orthorhombic ZnSiN2, carriers: holes | HSE06 without spin-orbit coupling, averaged at 300 K, over all directions | mean hole mass in HSE06 without spin-orbit coupling: 1.25 mₑ